When the gas-phase dissociative ionization e⁻ + ZnH(OMe) → ZnH + OCH3⁺ (rearranged) + 2 e⁻ is calculated with ωB97M-V//ωB97X-D3(BJ) (remark: not checked against measurements), the thermochemical onset at 0 K is 10.82 eV.
When the gas-phase dissociative ionization e⁻ + ZrCl2(NEtMe) → ZrCl(NEtMe) + Cl⁺ + 2 e⁻ is calculated with B2GP-PLYP-D3(BJ)//ωB97X-D3(BJ) (remark: not checked against measurements; a ground state's spin is unsure), the thermochemical onset at 0 K is 18.34 eV.
When the gas-phase ion-pair formation e⁻ + SiCl(OH) → SiCl⁺ + OH⁻ + e⁻ is calculated with CCSD(T)//ωB97X-D3(BJ) (remark: not checked against measurements), the thermochemical onset at 0 K is 10.83 eV.
When the dissociative (e,2e) reaction of gas-phase Hf(SiCl3)Cl3 leading to neutral Hf(SiCl3)Cl2 and the Cl⁺ ion is calculated with ωB97M-V//ωB97X-D3(BJ) (remark: not checked against measurements), the thermochemical onset at 0 K is 18.43 eV.